DFT results

PBEsol ΔSCF on r2SCAN+rVV10 geometries gives a surface Ti atom (bonded to 5 O, and to S of the adsorbate; 1.0 Å below the adsorbate-free surface's top heavy atom) beside the adsorbed product of the step H2S → SH* + H* (H2S dissociates at a bond to H) on clean rutile TiO2(110) (adsorbed at an areal density of 0.87/nm²) (remark: its lab check passed, but had no case like this; the product may have lower forms; less sure for a transition metal in a compound) a ΔBE(Ti 2p3/2) vs. the substrate peak of -0.07 eV.